Computed values

Task: estimate the HISS result for H interstitial near the GeO<sub>2</sub>–Ge(110) interface (2.4 Å into the Ge from interface 2, bonded to 2 Ge at charge +1, bonded to 1 Ge at charge -1) (remark: one site in one model; the same calculation in HSE06 missed its lab check).
Answer: defect level (+1/-1) above E<sub>V</sub> of germanium 0.63 eV